First-principles data

Calculations on CsKSe in P4/nmm with HSE06 yield a ΔE<sub>f</sub> of -1.2 eV atom⁻¹.